Computed values

Compound, Case, Theory, Remark, Result
a-In–Ga–Zn–O with cation ratio In:Ga:Zn = 3:1:1, "O atom (bonded to 4 In; 3.43 Å from the defect) at an O vacancy (charge +2; the missing O was bonded to 3 In; nearest metals In at 2.2 Å, In at 2.5 Å, In at 3.1 Å, Ga at 3.5 Å and In at 3.5 Å)", LAK on r2SCAN geometries, such values missed their lab check; a learned potential made the glass, ¹⁷O quadrupole coupling constant (C_Q) -1.72 MHz
α-cristobalite SiO2(101) with 4.9 single silanols per nm², "reaction O-AlMe2* + H2O2 → O-AlMe(OOH)* + CH4 (co-reactant's ligand exchange; following O-H* + AlMe3 → O-AlMe2* + CH4; the grafted Al is bonded to one O and one OH of the surface), 1.63 nm² cell", r2SCAN+rVV10, -, "E_HOMO (slab, vs. vacuum, before reaction) -6.67 eV; energy of the slab's lowest unoccupied state relative to the vacuum level before reaction -1.56 eV; Δμz per cell at the TS relative to the surface before reaction (z along the outward normal) 0.13 e Å"